DFT results

Formula	System	Method	Remark	Result
otherwise H-covered Si(001)-2×1	band of the rock of GeH3 bonded to Ge (2 modes per cell) at the reacting site before the step GeH3* → GeH* + H2(g) (at the two atoms of one dimer (Ge-GeH3 and Ge-H)), 2.4 nm² cell	rev-vdW-DF2	-	harmonic wavenumber (intensity-weighted mean) 438 cm-1
amorphous SiO2 slab bearing 4.1 OH per square nanometer of surface	band of the rock of CH3 bonded to N (mixed with the antisymmetric N-C stretch of CH3 bonded to N; the 4th highest in wavenumber of 6 such; one mode per cell) at the reacting site after the step O-H* + SiMe2(NMe2)2 → O-SiMe(NMe2)2* + CH4, supercell cross-section 1.5 nm²	rev-vdW-DF2	such values missed their lab check in r2SCAN+rVV10; one small patch, and a learned potential made the glass; the product may have lower forms	harmonic wavenumber 1029 cm-1
β-Si3N4(0001) functionalized with NH2 at 6.0/nm² and NH at 6.0/nm²	band of the symmetric N-H stretch of hydrogen-bonded NH2 bonded to N (one mode per cell) at the reacting site after the step N-MoF5* + N2H4 → N-MoF4(NHNH2)* + HF (earlier: MoF6 binds at N-H and loses F as HF; one surface proton had also moved), supercell cross-section 1.5 nm²	r2SCAN+rVV10	such values missed their lab check in r2SCAN+rVV10; the product may have lower forms	harmonic wavenumber 3397 cm-1; harmonic wavenumber with D in place of H 2451 cm-1